Compound; Case; Theory; Result
one V atom on defect-free freestanding single-layer 1H-MoS2; as adsorbed; r²SCAN+rVV10; "Bader charge on the V atom 1.06 e; Hirshfeld-partitioned spin magnetization on V 3.12 μ_B; total magnetic moment 5 μ_B; shortest V–S interatomic distance 2.29 Å; shortest V–Mo interatomic distance 2.84 Å"
one V atom on free-standing monolayer 1H-MoSe2 with one Se vacancy in the upper face; where it lands from below; r²SCAN+rVV10; "Bader charge on the V atom 0.97 e; Hirshfeld-partitioned spin magnetization on V 3.21 μ_B; total magnetic moment 5 μ_B; shortest V–Se interatomic distance 2.45 Å; shortest V–Mo interatomic distance 2.99 Å"
one V atom on free-standing monolayer h-BN with a six-atom hole (one ring) whose 6 rim atoms each carry one H; as adsorbed; r²SCAN+rVV10; "Bader charge on the V atom 0.51 e; Hirshfeld-partitioned spin magnetization on V 3.91 μ_B; total magnetic moment 5 μ_B; shortest V–H interatomic distance 1.94 Å; shortest V–N interatomic distance 2.21 Å"